Calculated properties

With Boltzmann equation in r2SCAN+rVV10, we obtain for Mg2ZnSeS2 (Cmc21) a relative coherence contribution to the lattice thermal conductivity at room temperature (BTE, r2SCAN) of 1.35 %, an anisotropy factor κ_lat(max)/κ_lat(min) at room temperature from the BTE with the r2SCAN meta-GGA of 1.23, a lattice thermal conductivity along the least conductive direction at room temperature (BTE, r2SCAN) of 10.15 W/mK, an average relative linewidth ⟨Γ/ω⟩ at room temperature from the r2SCAN phonon Boltzmann equation of 1.02 % and a κ_l,avg (300 K, phonon BTE, r2SCAN) of 11.11 W/mK.
Calculations on ordered TiIn0.8Al0.2 (P4/mmm, No. 123) with r2SCAN meta-GGA yield an rms group velocity of electrons at the Fermi energy of 3.11 10⁵ m/s, a plasma frequency ω_p along a of 3.28 eV, a plasma frequency ω_p along b of 3.28 eV and a plasma frequency along the c axis of 1.60 eV.
With r2SCAN+rVV10, we obtain for SrPdIn6 (P4/mmm, No. 123) a crystal density of 7.17 g/cm³, an energy relative to competing phases of 7 meV atom⁻¹, a cohesive energy (E_coh) of 3.20 eV per atom and a DOS at the Fermi level of 0.30 per eV per atom.
Calculations on Tm3Pd4Ge4 (Immm, No. 71) with r2SCAN meta-GGA yield a photon-energy span of the hyperbolic band of 0.00 eV, a C* of 1, a perceptual lightness L* of 73, an a* value of 0.00, a colour coordinate b* of 1 and a minimum plasma energy over polarizations of 2.59 eV.
With r2SCAN meta-GGA, we obtain for BaSr2AlO4F (I4/mcm, No. 140) (temperature: 600, carriers: electrons, doping: 19) a longitudinal elastic modulus (AMSET input) of 181 GPa.
Calculations on Pt2Se3 (R-3m) with HSE06 with spin-orbit coupling yield an E_g (HSE06+SOC) of 0.00 eV and a topological bandgap E_g,topo (HSE06) of 0.00 eV.
With r2SCAN meta-GGA, we obtain for Ti3NbIn2N2 (P3m1, No. 156) a crystal density of 7.04 g/cm³, an energy relative to competing phases of 36 meV atom⁻¹, a cohesive energy (E_coh) of 5.45 eV per atom and a DOS at the Fermi level of 0.54 per eV per atom.
Calculations on Mn3PaO6 (P1, No. 1) with HSE06 hybrid DFT yield a calculated E_g (direct) of 3.37 eV and a calculated energy gap including spin-orbit interaction of 2.40 eV.
With r2SCAN+rVV10, we obtain for a neutral Au vacancy in Pt7Au2 (P-31m) a vacancy formation energy of the most electronegative element of 0.72 eV and a change in total cell magnetization due to one vacancy of 0.00 μB.
With r2SCAN meta-GGA, we obtain for the (103) face of Fe3Ni2 (I4/mmm, No. 139) an E_vac − E_F of 4.51 eV.
Calculations on double perovskite barium nickel tungstate with r2SCAN meta-GGA yield a crystal density of 7.75 g/cm³, an energy relative to competing phases of -30 meV atom⁻¹ and a cohesive energy (E_coh) of 6.00 eV per atom.
Calculations on Pr2O2Te (I4/mmm) with HSE06 hybrid DFT yield a total (electronic + ionic) dielectric constant of 20.0.
With HSE06 hybrid DFT, we obtain for NdMoO4 (C2/c, No. 15) (remark: 4f levels left out) a calculated band gap E_g of 1.33 eV.
With r2SCAN meta-GGA, we obtain for KMgBi (P4/nmm, No. 129) a V/N of 33.6 Å³/atom.
With Meep, on r2SCAN with the gap of HSE06, we obtain for NaCu2O2 (Pnma) a WGP ER (λ = 365 nm) of 5.7 dB and a wire grid polarizer transmission (365 nm) of 85 %.
With r2SCAN+rVV10, we obtain for the (100) face of MgZn2S3 (Cmc2_1, No. 36) a specific surface energy of 0.61 J/m2.
With r2SCAN meta-GGA, we obtain for ZrOS (P213) a Debye velocity v_D of 3.85 km s⁻¹, a maximum sound velocity over all directions of 6.73 km s⁻¹, a slowest speed of sound in any crystal direction of 3.36 km s⁻¹, a polycrystalline acoustic impedance of 33.0 MRayl and a minimum lattice thermal conductivity at room temperature (Cahill model) of 1.02 W/mK.
With r2SCAN meta-GGA, we obtain for AgMgInSe3 (C222_1, No. 20) a V/N of 27.4 Å³/atom.
Calculations on Sr2Ti3O8 (C2/m, No. 12) with r2SCAN meta-GGA yield an E_form of -3.40 eV per atom.
With DFT (PBEsol), we obtain for the (131) surface of Hf3GaO (Cmcm) a specific surface energy of 1.93 J/m2.
Calculations on Ca2FeNbO6 (P2_1/c, No. 14) with HSE06, on the structure from r2SCAN, of the electrons alone, at long wavelengths yield an optical refractive index of 2.179 and a Δn of 0.018.
Calculations on Zr2S3 (C2/m, No. 12) with r2SCAN meta-GGA yield a photon-energy span of the hyperbolic band of 0.11 eV, a C* of 22, a perceptual lightness L* of 59.6, an a* value of 16, a colour coordinate b* of 15 and a minimum plasma energy over polarizations of 3.13 eV.
With strained cells' stresses (r2SCAN), we obtain for LaZn3As3 (Pnma) a longitudinal elastic modulus (AMSET input) of 123 GPa.
With r2SCAN with the coupling to phonons, we obtain for Pt7Sb (Fm-3m, No. 225) a γ (r2SCAN) of 41.60 mJ/(mol K²).